Simulation summary

With GGA-PBEsol, we obtain for the (001) facet of tetragonal FeLiO2 in I41/amd, no. 141 (8.1 Å thin film) a near-Fermi-level density of states (DOS, window half-width ≈ 0.2 eV) of 0.456 states/eV per atom, a spin polarization around the Fermi energy of -41.93 % and a largest atomic spin magnetic moment of 3.456 μ_B.
Calculations on the (110) facet of monoclinic CoMnSb4 in P2/m, no. 10 (8.6 Å thin film) with GGA-PBEsol yield a near-Fermi-level density of states (DOS, window half-width ≈ 0.2 eV) of 0.618 states/eV per atom, a spin polarization around the Fermi energy of -8.43 % and a largest atomic spin magnetic moment of 2.866 μ_B.
Calculations on the (001) facet of tetragonal IrO2 in P42/mnm, no. 136 (8.0 Å thin film) with GGA-PBEsol yield a near-Fermi-level density of states (DOS, window half-width ≈ 0.2 eV) of 0.860 states/eV per atom.
With GGA-PBEsol, we obtain for trigonal C3Ta2Zr in P-3m1, no. 164 a near-Fermi-level density of states (DOS, window half-width ≈ 0.2 eV) of 0.287 states/eV per atom.
With GGA-PBE, we obtain for the (11-20) facet of trigonal CGeSiSn in P3m1, no. 156 (5.6 Å thin film) a near-Fermi-level density of states (DOS, window half-width ≈ 0.2 eV) of 0.333 states/eV per atom.
With GGA-PBEsol, we obtain for the (100) facet of monoclinic AgCu2Sn2 in C2/m, no. 12 (3.9 Å thin film) (remark: doubtful) a near-Fermi-level density of states (DOS, window half-width ≈ 0.2 eV) of 0.433 states/eV per atom.
Calculations on tetragonal Al2NiTa in I-4m2, no. 119 with LDA yield a near-Fermi-level density of states (DOS, window half-width ≈ 0.2 eV) of 0.751 states/eV per atom, a ⟨v_F⟩ of 3.194 10⁵ m/s, an arithmetic mean of the Voigt and Reuss shear moduli of 53.07 GPa, an E_Hill of 144.3 GPa, a single-crystal elastic constant C11 of 212.7 GPa and a single-crystal elastic constant C12 of 181.7 GPa.
With GGA-PBE, we obtain for the (11-20) facet of hexagonal CoCu in P-6m2, no. 187 (7.4 Å thin film) a near-Fermi-level density of states (DOS, window half-width ≈ 0.2 eV) of 1.084 states/eV per atom, a spin polarization around the Fermi energy of -67.72 % and a largest atomic spin magnetic moment of 1.860 μ_B.
Calculations on an ultrathin sheet of rhombohedral Br6FeV in R3, no. 146 (1 layer thick) with LDA (remark: not the ground state) yield a near-Fermi-level density of states (DOS, window half-width ≈ 0.2 eV) of 1.549 states/eV per atom, a spin polarization around the Fermi energy of 9.82 % and a largest atomic spin magnetic moment of 3.452 μ_B.
Calculations on the (110) facet of orthorhombic CoNiRu2 in Pmmm, no. 47 (4.2 Å thin film) with GGA-PBEsol yield a near-Fermi-level density of states (DOS, window half-width ≈ 0.2 eV) of 1.322 states/eV per atom, a spin polarization around the Fermi energy of -4.48 % and a largest atomic spin magnetic moment of 1.093 μ_B.
Calculations on tetragonal AlCrMo in I4mm, no. 107 with GGA-PBE (remark: doubtful) yield a near-Fermi-level density of states (DOS, window half-width ≈ 0.2 eV) of 0.905 states/eV per atom, a ⟨v_F⟩ of 2.744 10⁵ m/s, an arithmetic mean of the Voigt and Reuss shear moduli of 83.27 GPa, an E_Hill of 217.1 GPa, a single-crystal elastic constant C11 of 307.0 GPa and a single-crystal elastic constant C12 of 127.9 GPa.
Calculations on the (001) surface of Mo2C in Pbcn (5.2 Å film) with GGA-PBE yield a near-Fermi-level density of states (DOS, window half-width ≈ 0.2 eV) of 0.690 states/eV per atom.